Compound & Symmetry & Functional & Remark & Alloy formation enthalpy from the P4/mmm parent compounds Ta$_3$Ru$_4$Al and Ta$_3$Ir$_4$Al [meV per atom] \\
\hline
Ta6Ir5Ru3Al2 & I4mm & DFT-r2SCAN & doubtful: the cell and its end members may not have kept one structure & 35.95 \\
Ta$_3$Ir$_3$RuAl & I4/mmm & DFT-r2SCAN & doubtful & 27.00 \\